First-principles data

| Formula | Symmetry | Case | Method | Remark | Result |
|---|---|---|---|---|---|
| CrZrMg2N4 | P2/m | - | DFT-PBEsol | - | magnetic moment 0.25 μB per atom |
| ZrPt2SSe5 | Cm | - | OFR2 | - | computed lowest direct bandgap 0.915 eV |
| MgCoRuZr | F-43m | - | DFT-HSE06 | doubtful: a missing or small moment may come from starting with too little spin, or none | formation energy per atom -0.20 eV atom⁻¹ |
| Fe5Hf | F-43m | -2% isotropic strain within the (001) plane | DFT-PBEsol | - | average volume per atom 12.2 Å³ per atom |
| Hf2BiKO6 | R3 | - | HSE06+BSE | - | median optical transition energy E_med 7.156 eV |
| GaNa3I4 | I4/mmm | uniaxial [110] strain of +1.5% | AM05 | - | energy relative to the unstrained structure 0.435 meV per atom; uniaxial tensile stress (negative in compression) 0.266 GPa |
| CoHf6S2 | P-62m | - | DFT (LDA) | - | density of states N(E) averaged over approximately E_F ± 0.2 eV 0.527 states/eV per atom |
| InAgSiSe4 | I-4 | - | DFT-r2SCAN | - | m_h* (harmonic average over directions) 1.049 mₑ; polycrystalline shear modulus in the Voigt-Reuss-Hill approximation 18.28 GPa; VRH-averaged elastic modulus E 46.53 GPa; elastic modulus C11 50.29 GPa; elastic modulus C12 24.20 GPa |